{"formula": "K₂CuUCl₈", "sg": "P2/m", "xc": "r2SCAN+U", "net spin moment [μ_B/atom]": 0.08}
{"formula": "HfFeSn", "sg": "P-62m", "xc": "DFT-r2SCAN", "net spin moment [μ_B/atom]": 0.00}
{"formula": "K₄ReO₄", "sg": "C2/m", "xc": "DFT-r2SCAN", "net spin moment [μ_B/atom]": 0.00}
{"formula": "AmGe(PO₄)₂", "sg": "C2/m", "xc": "DFT-r2SCAN", "net spin moment [μ_B/atom]": 0.58}
{"formula": "Eu₂Zn₂GeSi", "sg": "P6̄m2", "xc": "DFT-r2SCAN", "net spin moment [μ_B/atom]": 2.34}
{"formula": "Cs₂CdNp₂Se₆", "sg": "C2/m", "xc": "r2SCAN+rVV10", "net spin moment [μ_B/atom]": 0.00}
{"formula": "Ba2NiPtO6", "sg": "Fm-3m", "xc": "r2SCAN+U", "net spin moment [μ_B/atom]": 0.40}
{"formula": "BaSr₂CaRh", "sg": "P4/mmm", "xc": "DFT-r2SCAN", "net spin moment [μ_B/atom]": 0.23}
{"formula": "Sc₃Zr₃MnSb₂", "sg": "P6̄2m", "xc": "DFT-r2SCAN", "net spin moment [μ_B/atom]": 0.14}
{"formula": "KNa₂TiCl₆", "sg": "P1", "xc": "r2SCAN+U+rVV10", "net spin moment [μ_B/atom]": 0.10}
{"formula": "Ni2InSeS2", "sg": "Cc", "xc": "DFT-r2SCAN", "net spin moment [μ_B/atom]": 0.00}
{"formula": "Ce₄O₄Se₃", "sg": "C2/m", "xc": "DFT-r2SCAN", "net spin moment [μ_B/atom]": 0.34}
{"formula": "Ni₅Zn", "sg": "Cmmm", "xc": "DFT-r2SCAN", "net spin moment [μ_B/atom]": 0.46}
{"formula": "CoAu2Zn5", "sg": "I4/mmm", "xc": "DFT-r2SCAN", "net spin moment [μ_B/atom]": 0.00}
{"formula": "Mo₂CoIr₅", "sg": "Amm2", "xc": "DFT-r2SCAN", "net spin moment [μ_B/atom]": 0.00}
{"formula": "NiAl₂O₄", "sg": "P4₁22", "xc": "r2SCAN+U", "net spin moment [μ_B/atom]": 0.00}
{"formula": "Rb₃Cu₂PdCl₉", "sg": "P3̄m1", "xc": "DFT-r2SCAN", "net spin moment [μ_B/atom]": 0.00}
{"formula": "CoNi₉Cu₂", "sg": "P4/mmm", "xc": "DFT-r2SCAN", "net spin moment [μ_B/atom]": 0.65}
{"formula": "SrLa3Ni2O8", "sg": "Amm2", "xc": "r2SCAN+U", "net spin moment [μ_B/atom]": 0.21}
{"formula": "Mn₂Fe₄Ga₂C", "sg": "P4/mmm", "xc": "DFT-r2SCAN", "net spin moment [μ_B/atom]": 1.83}
{"formula": "Sc₆CrTe₂", "sg": "P6̄2m", "xc": "DFT-r2SCAN", "net spin moment [μ_B/atom]": 0.00}
{"formula": "Fe6BP", "sg": "C2", "xc": "DFT-r2SCAN", "net spin moment [μ_B/atom]": 1.81}
{"formula": "Nb₆Mn₅Fe", "sg": "Immm", "xc": "DFT-r2SCAN", "net spin moment [μ_B/atom]": 0.00}
{"formula": "ScCrF5", "sg": "P21/c", "xc": "r2SCAN+U", "net spin moment [μ_B/atom]": 0.57}